Calculated properties

compound & space group & case & method & remark & result \\
\hline
gas-phase DEA reaction CF$_3$CHFCF$_3$ + e⁻ → CF$_3$CHCF$_3$⁻ + F & - & parent molecule: 1,1,1,2,3,3,3-heptafluoropropane & B2GP-PLYP-D3(BJ)//ωB97X-D3(BJ) & not checked against measurements & thermochemical threshold at 0 K 1.99 eV \\
clean germanium (001) surface with a 2×1 reconstruction & - & reaction AsH3(g) → AsH2* + H* (dissociative adsorption; AsH2 goes to the Ga atom and H to the Ge atom) at the two atoms of one dimer (bare Ge and bare Ga), 2.56 nm² surface cell & HSE06-D3(BJ)//r2SCAN+rVV10 & r2SCAN+rVV10 missed its lab check on barriers; a higher saddle may lie on the way; the adsorbed state is at another site & E$_a$ (relative to the adsorbed state) 0.86 eV \\
HF on the clean WC(0001) surface, W-terminated & - & molecular adsorption, coverage 1.14 nm⁻² & rev-vdW-DF2 & the same calculation in r2SCAN+rVV10 missed its lab check & E$_{ads}$ (negative for stable adsorption) -0.37 eV \\
hydroxylated α-cristobalite SiO$_2$(101) (single silanols, 4.9 OH/nm²) & - & band of the O-H stretch of OH bonded to Si (2 modes per cell) at the reacting site before the step O-H* + GaMe3 → O-GaMe2* + CH4, cell area 1.6 nm² & r2SCAN+rVV10 & not checked against measurements & infrared intensity per cell for polarization perpendicular to the surface 8.9 km/mol \\
wurtzite-type GaN with boron substituted on 8.33% of the cation sites & - & (0001) growth plane, +2% biaxial strain, one quasi-random Ga$_{44}$B$_4$N$_{48}$ simulation cell, free of domain walls & DFT-LDA & the same calculation in r2SCAN+rVV10 missed its lab check & d$_{33}$,eff of a clamped film along the film normal 2.52 pm/V \\
surface-bound MoF$_6$ on silicon-terminated tetragonal MoSi$_2$(112) & - & - & RPBE//rev-vdW-DF2 & the same calculation in rev-vdW-DF2 missed its lab check on binding energies & G$_{ads}$ (harmonic), 10 Pa, 200 °C -0.81 eV; G$_{ads}$ (harmonic), 10 Pa, 300 °C -0.60 eV; G$_{ads}$ (harmonic), 10 Pa, 400 °C -0.38 eV \\
single gas-phase pair of neutral Zn and Tl atoms & - & pair energy minus the sum of the isolated-atom energies, lowest state found & scalar-relativistic Hartree-Fock & not checked against measurements; lacks spin-orbit coupling, which matters here & potential energy of interaction with the atoms 1.8 Å apart 7.622 eV; potential energy of interaction with the atoms 2 Å apart 3.641 eV; potential energy of interaction with the atoms 2.2 Å apart 1.765 eV; potential energy of interaction with the atoms 2.4 Å apart 0.861 eV; potential energy of interaction with the atoms 2.6 Å apart 0.421 eV \\
amorphous indium-gallium oxide (1:1 In:Ga) & - & O atom (neighbours In at 2.09 Å (which has 6 O), In at 2.11 Å (6 O), In at 2.24 Å (5 O), In at 2.26 Å (6 O); 3.19 Å from the defect) at an O vacancy (charge +2; the missing O was bonded to 1 In and 2 Ga; nearest metals Ga at 1.9 Å, In at 2.5 Å, Ga at 2.7 Å, In at 3.4 Å and Ga at 3.5 Å), 1 eV broadening, energies calibrated against the measured ZnO peak & r2SCAN with half a core hole & not checked against measurements; a learned potential made the glass; includes a lasting rearrangement of the glass & O K-edge XAS peak cross-section (1st of 2 peaks) 0.93 Mb; X-ray absorption cross-section σ at the 2nd of 2 O K-edge peaks 0.89 Mb \\
H at an interstitial site in amorphous In-Ga-Zn oxide (In:Ga:Zn = 3:1:1 at. ratio) & - & structure 2, 168 atoms per cell & HSE06 + transition-state theory with r2SCAN prefactors & a learned potential made the glass; the activation energy is too high, to judge by measurements; the highest saddle's energy is only estimated & effective activation energy of defect diffusion, charge state +1, 100 to 400 °C 1.30 eV; log10 of the diffusion pre-exponential factor D$_0$ in cm²/s, charge state +1, 100 to 400 °C -1.0 \\
monoclinic ordered Hf$_{0.5}$Zr$_{0.5}$O$_2$ & Pc & hydrogen–gallium defect pair ($\mathrm{H_{i}}$–$\mathrm{Ga_{Hf}}$), polar orthorhombic phase, Hf and Zr in alternate (001) planes, charge 0, atom: O with 1 H at 0.98 Å, 1 Ga at 2.04 Å, 1 Hf at 2.36 Å and 1 Zr at 2.38 Å, 1.0 Å from the defect & HSE06 ΔSCF on r2SCAN geometries & such values missed their lab check & O 1s binding energy shift with respect to the corresponding site in the pristine bulk 1.86 eV; O 1s core-level shift with respect to the site-averaged pristine bulk value 1.62 eV \\
cubic scandium trialuminide (Al$_3$Sc) & Pm$\bar{3}$m & native scandium interstitial ($\mathrm{Sc_{i}}$), most stable open-site configuration found, dumbbells excluded & PBEsol + dilute-defect thermodynamics & not checked against measurements & apparent defect formation energy at 300 °C, stoichiometric composition 4.48 eV; effective formation energy at 300 °C with 0.2 at.% excess Al 5.76 eV; effective formation energy at 300 °C with 0.2 at.% excess Sc 3.24 eV \\
reaction Co(acac)* → Co(CH3C(O)CHC(CH2)O)* + H* on Al/Co-terminated CoAl(110) & - & acac: acetylacetonate & harmonic transition-state theory on rev-vdW-DF2 & this method missed its lab check on barriers; the program warned about an electronic state & log10 k$_{fwd}$ (s⁻¹) at 200 °C 5.7; log10 k$_{fwd}$ (s⁻¹) at 300 °C 7.1; log10 k$_{fwd}$ (s⁻¹) at 400 °C 8.1; log10 of the backward rate constant in site⁻¹ s⁻¹ at 300 °C and unit coverages 2.8 \\
L12 NbRh$_3$ & - & monocrystalline, zero surface specularity, mean over crystallographic orientations & RPBE + a Boltzmann size-effect model & not checked against measurements; its bulk resistivity comes from a calculation that missed its lab check & resistivity at 295 K for a film thickness of 5 nm 18.9 μΩ cm; resistivity at 295 K for a film thickness of 10 nm 14.5 μΩ cm; resistivity at 295 K for a film thickness of 20 nm 12.0 μΩ cm; resistivity at 295 K for a film thickness of 50 nm 10.5 μΩ cm \\
cubic lithium (Li) & Im$\bar{3}$m & - & r2SCAN meta-GGA & not checked against measurements & S$_F$, summed over both spins 31.6 Å⁻²; mean Fermi velocity v$_F$ 9.56 ×10⁵ m/s; DOS at E$_F$ 0.433 states/(eV atom) \\
B4 zinc oxide & - & manganese substitutional on zinc ($\mathrm{Mn_{Zn}}$), charge +1, spin 2, about Cs symmetry, nucleus: O with 1 Mn at 1.94 Å and 3 Zn at 2.00 to 2.02 Å, 1.94 Å from the atom with the most spin & r2SCAN on HSE06 geometries & - & ¹⁷O C$_Q$ -1.23 MHz; integrated spin magnetization in the atom's Voronoi volume 0.080 electrons \\
the gas-phase ligand exchange Ir(acac)(CO)2 + Al(CH3)2Cl → IrCl(CO)2 + Al(acac)(CH3)2 & - & acac: acetylacetonate & ωB97X-D3(BJ) & - & 298 K reaction entropy at 1 bar 14.2 J/(mol K); change in zero-point energy on reaction -1.3 kJ/mol \\
wurtzite-type ZnO with magnesium substituted on 50% of the cation sites & - & (0001) film, biaxial strain ε = -3%, one Zn$_{24}$Mg$_{24}$O$_{48}$ quasirandom cell, lowest-lying unconstrained +P to −P path found, 48 f.u. & r2SCAN+rVV10 & - & volume per cation at the transition state 23.29 Å3; c/a ratio in the transition-state geometry 1.721; computed band gap (at the transition state) 2.38 eV \\
amorphous indium-zinc oxide (5:1 In:Zn) & - & O atom (neighbours Zn at 1.98 Å (which has 4 O), In at 2.08 Å (5 O), In at 2.16 Å (5 O), In at 2.31 Å (6 O); 2.43 Å from the defect) at interstitial H (charge 0; as H on metal; nearest metals Zn at 1.7 Å, In at 2.1 Å, In at 3.0 Å, In at 3.1 Å and In at 3.2 Å) & HSE06 on r2SCAN geometries & a learned potential made the glass; the structure isn't a minimum in HSE06; this form is never the stable one in HSE06 & site-projected s spin magnetisation (PAW sphere) 0.004 electrons; on-site p spin magnetisation within the PAW radius 0.072 electrons \\
cubic LiAg$_2$Al intermetallic & Fm$\bar{3}$m & - & r2SCAN + Boltzmann transport with electron-phonon scattering & this method missed its lab check on Hall coefficients for a constant mean free path & normal Hall coefficient at 295 K (low field, negative for n-type conduction) 0.544 ×10⁻¹⁰ m³/C; phonon-limited Hall mobility μ$_H$ at 295 K 12 cm² V⁻¹ s⁻¹ \\
gas-phase dissociative electron attachment e⁻ + TaO(OMe)2 → TaO(OMe) + OCH3⁻ & - & - & B2GP-PLYP-D3(BJ)//ωB97X-D3(BJ) & not checked against measurements & thermochemical threshold at 0 K 3.65 eV \\
gas-phase ligand exchange Cu(acac)2 + SiH3N(CH3)2 → Cu(N(CH3)2)(acac) + SiH3OC(CH3)(CHC(CH3)(O)) & - & acac: acetylacetonate & ωB97M-V//ωB97X-D3(BJ) & not checked against measurements & enthalpy of reaction at 298 K 95.1 kJ/mol; molar Gibbs energy change on reaction at 100 °C and a pressure of 1 bar 87.8 kJ/mol; molar Gibbs energy change on reaction at 200 °C and a pressure of 1 bar 86.1 kJ/mol; molar Gibbs energy change on reaction at 300 °C and a pressure of 1 bar 84.4 kJ/mol; molar Gibbs energy change on reaction at 400 °C and a pressure of 1 bar 82.8 kJ/mol \\
BN & F-43m & Cl on N's site, charge +1, 1 unpaired electron, no free-carrier scattering & HSE06 (partly with r2SCAN force constants) + T-matrix and Boltzmann transport & the same calculation in r2SCAN missed its lab check on dopants that give free carriers; the defect's scattering is probably a little low; leaves out scattering by the defect's spin or reorientation & concentration of defects at which the phonon thermal conductivity at 300 K falls by 10% 4.9e+18 cm^-3; concentration of defects at which the phonon thermal conductivity at 300 K falls by 50% 9.1e+19 cm^-3 \\
the reaction CH3NHC* → CH3NC* + H* on Ni(111) & - & - & optB88-vdW//rev-vdW-DF2 & not checked against measurements & reaction energy relative to isolated adsorbed species, without coadsorbate interactions 0.06 eV \\
Si–Ge bond cleavage in Si(GeH$_3$)(OH)$_2$-GeH$_3$ (a cluster model of SiGe) by HF in aqueous solution & - & explicit solvation by 3 further H2O, 1 mol dm⁻³ etchant, by an associative mechanism & r2SCAN-D4/SMD//B3LYP-D4 & this method missed its lab check; ωB97M-V's barriers for Ge and SiGe are far above those from measured etch rates & Gibbs energy of activation at 25 °C taken as the largest increase from the reactants or any preceding minimum 46.5 kJ/mol; log10(k$_{Eyring}$/s⁻¹) per bond at 25 °C with 1 mol/L etchant 4.7 \\